Crystal & Space group & Theory & States at Fermi level with spin-orbit coupling [per eV per atom] \\
\hline
NpOsSi & Pnma & r2SCAN & 0.59 \\
TiZnSb & P4/nmm & r2SCAN & 0.39 \\
La5BiAs4 & R-3m & r2SCAN+rVV10 & 0.16 \\
Ir2FeGa & P4/mmm & r2SCAN & 0.28 \\